Q: What does r²SCAN give for CaZn2CoTe4 (Pmn21)?
A: The E_form is -0.64 eV per atom.

Task: estimate the r²SCAN result for Hf2Mn3Al (P63/mmc).
Answer: E_form -0.29 eV per atom

Q: What does r²SCAN give for In2NbO5 (Cmm2)?
A: The calculated electronic band gap is 0.73 eV.

Q: What does r²SCAN give for Ca2La3Ge5 (C2/m)?
A: The theoretical density is 5.49 g/cm3, the decomposition energy (negative if stable) is 27 meV atom⁻¹, the E_coh is 4.40 eV per atom and the Fermi-level density of states is 0.50 per eV per atom.

Q: What does HSE06 fit to orders, Monte Carlo give for NiFe3O5F (P21) (transition: Néel)?
A: The Néel temperature from HSE06 energy mapping is 646 K.

Task: estimate the r²SCAN+U result for CaZn3Fe8O16 (C2).
Answer: total magnetic moment per atom 1.07 μ_B/atom

Q: What does r²SCAN give for TaNb2 (I4/mmm)?
A: The cell volume per atom is 18.0 A^3/atom.

Q: What does r²SCAN+U give for CuCoScF7 (P-1) (remark: the magnetic order is undecided)?
A: The largest atomic magnetic moment is 2.62 μB, the magnetisation μ_0M is 0.10 T and the energy change from FM to the most stable non-FM ordering is -8 meV per magnetic atom.

Q: What does r²SCAN give for VWNi2 (Cmmm)?
A: The E_form is -0.04 eV per atom.

Q: What does r²SCAN give for NiMnTi2N4 (P21/m)?
A: The theoretical density is 5.11 g/cm3, the decomposition energy (negative if stable) is 75 meV atom⁻¹, the E_coh is 5.62 eV per atom and the Fermi-level density of states is 0.19 per eV per atom.

Q: What does r²SCAN+rVV10 give for NiHfTe4 (P2/c)?
A: The theoretical density is 7.50 g/cm3, the decomposition energy (negative if stable) is 111 meV atom⁻¹, the E_coh is 4.10 eV per atom and the Fermi-level density of states is 0.34 per eV per atom.

Task: estimate the GGA-PBEsol result for Ti3VN5 (Cm).
Answer: E_form -1.51 eV per atom

Q: What does r²SCAN+rVV10 give for Ti2AsF (R-3m)?
A: The cell volume per atom is 15.0 A^3/atom.

Q: What does r²SCAN+rVV10 give for Zr2PON (P4/nmm)?
A: The calculated smallest direct band-gap energy E_g,dir is 0.64 eV.

Q: What does r²SCAN give for CrAs (P4/nmm)?
A: The E_form is -0.29 eV per atom.

Task: estimate the r²SCAN result for Mn2NF (Cmmm).
Answer: cell volume per atom 11.7 A^3/atom